Calculated properties

With HSE, we obtain for interstitial Ga near a-SiO2 on a-InGaZnO4, model 2 (0.5 Å into the amorphous InGaZnO4 from interface 2, bonded to 5 O at charge +3, bonded to 1 In + 3 O at charge +1) (remark: one site in one model; shallow levels aren't counted; includes a wider rearrangement of the stack; the defect moves or rebonds away from this site; its depth differs with its charge) an only stable charge state within the gap of amorphous InGaZnO4 of 3 e. With r²SCAN, we obtain for an O vacancy with added H near the interface of amorphous HfO2 on amorphous InGaZnO4 (0.8 Å into the amorphous InGaZnO4 from interface 1) (remark: one site in one model; shallow levels aren't counted; the passivant doesn't stay bonded at the defect; includes a wider rearrangement of the stack) an only stable charge state within the gap of amorphous InGaZnO4 of 3 e.